DFT results

Calculations on Cu2InAlTe4 [I-4] with r²SCAN yield a minimum direct band gap in r2SCAN (starting point of the model) of 1.00 eV.

With isotropic Eliashberg theory in PBEsol, we obtain for ZrBi2 [I4/mcm] a superconducting critical temperature T_c from the isotropic Eliashberg equations of 0.0 K.

With r2SCAN+rVV10, we obtain for Li2PtBi [F-43m] a calculated energy band gap of 0.00 eV.

Calculations on InTeI [P21/c] with r²SCAN yield an ε_∞ of 6.27.

With r2SCAN+rVV10, we obtain for Cs3SbSe4 [Cmc21] a magnetic moment per atom of 0.00 Bohr magnetons per atom.

With r²SCAN, we obtain for As2P2S [Cmcm] a calculated energy band gap of 1.30 eV.

With r²SCAN, we obtain for Mg3Ti2B10 [P6/mmm] a ρ_calc of 3.36 g/cm3, an E_compound − E_competing phases of 4 meV/atom, an atomization energy per atom of 5.65 eV atom⁻¹ and an electronic density of states at the Fermi level N(E_F) of 0.14 per eV per atom.

With r2SCAN+rVV10, we obtain for Mg(BF4)F [Cmc21] an atomic volume of 13.3 Å³ per atom.

Calculations on BaNb6O16 [Amm2] with r2SCAN with independent particles and HSE06's gap, where absorption reaches 1 per μm (remark: by direct transitions alone, 0.79 eV above the indirect gap) yield a photon energy at which the absorption coefficient reaches 1 μm⁻¹ of 3.83 eV.

With r²SCAN, we obtain for Cs2ZnSiTe4 [C2] a magnetic moment per atom of 0.00 Bohr magnetons per atom.

Calculations on Cs2OsO4 [I-42d] with r²SCAN yield an enthalpy of formation of -1.49 eV atom⁻¹.

Calculations on TaFeAs [F-43m] (temperature: 300) with Boltzmann equation in r2SCAN yield a Tr(κ_L)/3 (r2SCAN, T = 300 K) of 27.6 W/(m K).

With r2SCAN+rVV10, we obtain for W2O3SBr4 [Cm] an atomic volume of 24.9 Å³ per atom.

With derived from HSE06 and from r2SCAN's bands fitted to HSE06's (with spin-orbit coupling), we obtain for Bi2SeS2 [R-3m] (temperature: 300, bands: hse06, carriers: electrons, doping: 19) a bandgap calculated with spin–orbit coupling (SOC) of 0.68 eV.

Calculations on MnPSe3 [R-3] with r2SCAN+rVV10 yield a magnetic moment per atom of 0.00 Bohr magnetons per atom.

Calculations on CsCu2Si [R-3m] with phonons alone in PBEsol, at 300 K yield an electron mean free path at 300 K of 6.3 nm.

Calculations on PrCd3 [Fm-3m] with r²SCAN (remark: 4f moments left out) yield a magnetic moment per atom of 0.00 Bohr magnetons per atom.

With r2SCAN+rVV10, we obtain for Lu3Cu4Si4 [Immm] an electric field gradient V_zz at the Cu site of -2.08 10²¹ V/m², a Cu quadrupolar asymmetry parameter η_Q of 0.55, a nuclear quadrupole resonance (NQR) frequency of copper-63 of 5.81 MHz and a ⁶³Cu quadrupole coupling constant of 11.07 MHz.

Calculations on BaSrNH [R3m] with r2SCAN+rVV10 yield an atomic volume of 21.4 Å³ per atom.

Calculations on K2Be3SiAs4 [C222] with r²SCAN (remark: without LO-TO splitting) yield a highest-frequency Γ mode without LO–TO splitting of 531 cm⁻¹.

With r²SCAN, we obtain for Th2Mo2C3 [C2/m] an electron-phonon resistivity at 300 K of 42.8 μΩ cm.

Calculations on Cd2GeSiAs4 [I-4] with DD-RSH-CAM with spin-orbit coupling yield an offset of the lowest direct gap above the band gap calculated with DD-RSH-CAM of 0.00 eV.

Calculations on NaPaKr2Cl6 [Fm-3m] with r²SCAN yield a high-frequency dielectric constant ε_∞ (r2SCAN) of 2.71.

With r2SCAN+rVV10, we obtain for Cs2TiN2 [Ibam] a ρ_calc of 4.66 g/cm3 and an atomization energy per atom of 4.05 eV atom⁻¹.